With SG4, we obtain for titanium substituting for hafnium (Ti_{Hf}) in Al5IrHf (P4/mmm) (1-in-4 replacement) a D(E) averaged from about 0.4 eV below to about 0.4 eV above EF of 0.367 states/eV per atom.
With MACE-MPA-0 (machine-learned potential), we obtain for Ni5Pt2Pd (Cmmm) a polycrystalline transverse sound velocity of 2.523 km s⁻¹ and a θD from elastic constants of 359.9 K.
With SCAN+rVV10, we obtain for W substituting for Zn (site 1 of 3) in alpha-Zn3P2 (P42/nmc) (1 in 24) (remark: doubtful: it includes the strain energy of another functional's geometry) an energy of substitution of 2.59 eV.
With r2SCAN+rVV10, we obtain for a neutral chlorine monovacancy (V_{Cl}) in InBa3Se4Cl (I4/mcm) (simulation box of 36 atoms) a max. atomic spin moment ms of 0.032 Bohr magnetons.
Calculations on ZrTl2Br6 (C2/m) with hybrid DFT (HSE06) yield a heat of formation of -1.39 eV/atom.
With hybrid DFT (HSE06), we obtain for the (010) facet of Zn3HgSSe3 (Cm) (8.0-Å-thick slab) a calculated band-gap energy of 2.40 eV.
With HSE06+D3(BJ), we obtain for CrI3 (R-3) a magnetization M of 0.75 μB per atom. Experimentally, it has a saturation moment per atom of 0.775 μB (BiI3 type).
Calculations on the (10-10) facet of PtCo (P-3m1) (6.9-Å-thick slab) with hybrid DFT (HSE06) (remark: doubtful: it includes the strain energy of another functional's geometry) yield a γ_surf of 1.72 J m⁻².